ωB97M-V//PBE0-D3(BJ) run on gas-phase reaction Nb(N(CH3)2)5 → NbH(N(CH3)2)4 + CH3NCH2 (remark: this method missed its lab check on main-group barriers; the saddle lies below the separated products) finished: transition-state enthalpy relative to reactants at 298 K, one step = 146.4 kJ mol⁻¹
ωB97M-V//PBE0-D3(BJ) run on gas-phase reaction InH2(NEt2) → InH + HNEt2 (remark: not checked against measurements) finished: HTS − H_reactants at 298 K, single step = 201.9 kJ mol⁻¹, Gibbs free energy of activation at 298 K and 1 bar (one step) = 202 kJ mol⁻¹, Gibbs free energy of activation at 500 K and 1 bar (one step) = 203 kJ mol⁻¹, Gibbs free energy of activation at 700 K and 1 bar (one step) = 204 kJ mol⁻¹